First-principles data

ScLiGeS4 (space group P4_122) | r2SCAN+rVV10 | formation energy per atom: -1.25 eV per atom
Ni2InAlO5 (space group P21/m) | r2SCAN+U | formation energy per atom: -2.00 eV per atom
AlCdGeAs3 (space group I-42d) | r2SCAN+rVV10 | formation energy per atom: -0.27 eV per atom
Mo4Te3 (space group P4/nmm) | r2SCAN+rVV10 | formation energy per atom: 0.10 eV per atom
W-Ni-Cu compound WNi3Cu2 (space group Amm2) | r2SCAN | formation energy per atom: 0.08 eV per atom
lanthanum iron tin oxide (LaFeSnO5) (space group P4/nmm) | r2SCAN+U+rVV10 | formation energy per atom: -2.31 eV per atom
thorium arsenide (Th3As4) (space group I-43d) | r2SCAN+rVV10 | formation energy per atom: -1.57 eV per atom
α-FePO4 (space group P3121) | HSE06 | formation energy per atom: -2.15 eV per atom; vs observed: formation enthalpy = -1267 kJ/mol (α, 298 K)
cubic perovskite TiPbO3 | r2SCAN | formation energy per atom: -2.51 eV per atom; vs observed: TiPbO3 (distorted CaTiO3 type, P4mm): formation enthalpy = -286.5 kcal/mol (298 K)
copper tungsten oxide (Cu2W4O13) (space group C2/m) | HSE06 | formation energy per atom: -1.86 eV per atom
Cu3BaPSe5 (space group P-1) | r2SCAN | formation energy per atom: -0.57 eV per atom
CuMoS2 (space group Pc) | r2SCAN+rVV10 | formation energy per atom: -0.56 eV per atom
Fe-Al compound Fe5Al (space group Cmmm) | r2SCAN | formation energy per atom: -0.12 eV per atom
titanium tungsten boride (TiWB2) (space group Amm2) | r2SCAN | formation energy per atom: -0.82 eV per atom
ordered Cs0.5Rb0.5Cu2F6 (space group P2_1) | r2SCAN+rVV10 | formation energy per atom: -2.16 eV per atom
indium titanium fluoride (InTiF4) (space group Pnma) | r2SCAN+U | formation energy per atom: -3.07 eV per atom